First-principles data

Formula & Symmetry & Method & K$_0$ [GPa] & observed \\
\hline
S1 Sc2 Si1 & Cmcm, no. 63 & DFT (r2SCAN) & 104 & - \\
Ge1 V5 & Cmmm, no. 65 & DFT (r2SCAN) & 195 & - \\
Mo4 Na4 O16 Th1 & I4$_1$/a, no. 88 & DFT (r2SCAN) & 45 & - \\
defect chalcopyrite CdAl$_2$Te$_4$ & I-4, no. 82 & r2SCAN+rVV10 & 33 & - \\
Al5 Hf1 Ti2 & I4/mmm, no. 139 & DFT (r2SCAN) & 118 & - \\
Ho1 In1 Rh1 & P-62m, no. 189 & DFT-PBEsol & 113 & - \\
four-layer Aurivillius strontium bismuth titanate & Cmc2$_1$, no. 36 & DFT (r2SCAN) & 88 & - \\
perovskite KZnF3 & Pm-3m & r2SCAN+rVV10 & 88 & bulk modulus 79.97 GPa (cubic perovskite, 295 K, adiabatic, from single-crystal elastic constants, ultrasonic pulse) \\